Simulation summary

formula & case & theory & remark & electron affinity [eV] \\
\hline
Br₄ClGe₄N & 2D form & HSE06@PBE & doubtful & 3.25 \\